Mg3ZnO4 (space group Pm), neutral O vacancy (site 2 of 4), 32-atom cell, from the pure elements by MACE-MPA-0 (machine-learned potential) → formation energy E_f 5.92 eV
Ga2SeS (space group P3m1), atomically thin sheet, 1 layer by PBE+D3(BJ) → mean nearest-neighbour (NN) spacing 2.420 angstrom, height difference Δz between the highest and lowest atoms 4.750 angstrom, lattice parameter a 3.691 angstrom
B2SbAs (space group P-4m2) by AM05 → elastic-constant Debye temperature T_D 551.1 K
Zr3TiN4 (space group P4/mmm), substitutional phosphorus on the nitrogen site (next to 1 Ti and 5 Zr), 1 in 16 by PBEsol → ΔE_sub 3.79 eV